Simulation summary

Calculations on YPd2B2C (I4/mmm, No. 139) with r2SCAN yield a C c-axis RMS displacement at 298 K of 0.094 Å and a u_rms,⊥c(C, 298 K) of 0.090 Å. With r2SCAN + spin-orbit coupling, we obtain for holes in YSc(AsO4)2 (I-4m2, No. 119) a S at carrier concentration 1e+18 cm⁻³ and T = 900 K of 869 μV K⁻¹, a S at carrier concentration 1e+19 cm⁻³ and T = 900 K of 670 μV K⁻¹, a S at carrier concentration 1e+20 cm⁻³ and T = 900 K of 472 μV K⁻¹ and a S at carrier concentration 1e+21 cm⁻³ and T = 900 K of 277 μV K⁻¹. Calculations on holes in CaHfGeO5 (C2/c, No. 15) with HSE06 + spin-orbit coupling yield a S at carrier concentration 1e+18 cm⁻³ and T = 600 K of 768 μV K⁻¹, a S at carrier concentration 1e+19 cm⁻³ and T = 600 K of 570 μV K⁻¹, a S at carrier concentration 1e+20 cm⁻³ and T = 600 K of 372 μV K⁻¹ and a S at carrier concentration 1e+21 cm⁻³ and T = 600 K of 181 μV K⁻¹. Calculations on ReO3F (P2/c) with HSE06 yield a high-frequency relative permittivity of 3.23, a refractive index (RI) of 1.80, an optical birefringence of 0.151, a reflectance in the transparent region below the gap of 0.081 and an electronic part of the polarisability (αel) of 6.87 Å³ per formula unit. With r2SCAN + spin-orbit coupling, we obtain for conduction electrons in CuAlOSe (P4/nmm, No. 129) (remark: The undoped crystal's own electrons and holes change the coefficient by 10 μV/K or more up to 10²¹ per cm³ at 300 K, up to 10²¹ at 600 K and up to 10²¹ at 900 K, and the second set's often at heavier doping and lower temperature too. Those values, of which some even have their sign reversed, hang on the overlap, and on giving electrons and holes the same relaxation time. r2SCAN can close a real gap. HSE06 gives these bands no gap) a S at carrier concentration 1e+18 cm⁻³ and T = 900 K of 49 μV K⁻¹, a S at carrier concentration 1e+19 cm⁻³ and T = 900 K of 49 μV K⁻¹, a S at carrier concentration 1e+20 cm⁻³ and T = 900 K of 47 μV K⁻¹ and a S at carrier concentration 1e+21 cm⁻³ and T = 900 K of 16 μV K⁻¹. Calculations on InAl4Sb5 (Imm2, No. 44) with r2SCAN and r2SCAN+rVV10 (remark: signs depend on the cell's orientation) yield an electro-optic coefficient r42 of -2.47 pm/V, an electro-optic coefficient r23 of -2.43 pm/V, an electro-optic coefficient r51 of 2.37 pm/V, an electro-optic coefficient r13 of 2.23 pm/V and an electro-optic coefficient r33 of -0.09 pm/V. With r2SCAN+rVV10, we obtain for SrCa2Sb2 (P-3m1, No. 164) (at 600 K) a median free path ℓ of the phonons that carry heat of 13 nm, a median group speed of heat-conducting phonon modes of 2.1 km/s and a median relaxation time τ of the heat carriers of 5.3 ps. With HSE06 + spin-orbit coupling, we obtain for conduction electrons in Ti3B4 (Immm, No. 71) a maximum power factor per unit relaxation time (PF/τ) at 300 K of 0.058 ×10¹⁰ W/(m K² s), a maximum power factor per unit relaxation time (PF/τ) at 600 K of 0.30 ×10¹⁰ W/(m K² s) and a maximum power factor per unit relaxation time (PF/τ) at 900 K of 0.56 ×10¹⁰ W/(m K² s). With r2SCAN+U, we obtain for FeSO3 (R-3, No. 148) (at 600 K) a 3rd-order/2nd-order force ratio in percent for thermal displacements with classical statistics of 21, a % of heat-carrying phonon scattering from 4ph processes of 12 and a coherence contribution to lattice thermal conductivity in percent of 45. With r2SCAN+U, we obtain for MgMn2O4 (I41/amd) a Mg c-axis RMS displacement at 298 K of 0.075 Å, a u_rms,⊥c(Mg, 298 K) of 0.073 Å, a Mn c-axis RMS displacement at 298 K of 0.077 Å, a u_rms,⊥c(Mn, 298 K) of 0.061 Å, an O c-axis RMS displacement at 298 K of 0.084 Å and a u_rms,⊥c(O, 298 K) of 0.070 Å. With r2SCAN, we obtain for half-Heusler LiCdAs (F-43m, No. 216) a dE_g/dT due to thermal expansion at 300 K of -0.19 meV/K, a band gap shift due to zero-point lattice expansion of -28 meV and a thermal expansion (TE) correction to the static-lattice bandgap at 300 K of -68 meV. With HSE06 + spin-orbit coupling, we obtain for conduction electrons in Ag3SiP7 (P2_1/m, No. 11) a maximum power factor per unit relaxation time (PF/τ) at 300 K of 8.2 ×10¹⁰ W/(m K² s), a maximum power factor per unit relaxation time (PF/τ) at 600 K of 22 ×10¹⁰ W/(m K² s) and a maximum power factor per unit relaxation time (PF/τ) at 900 K of 35 ×10¹⁰ W/(m K² s).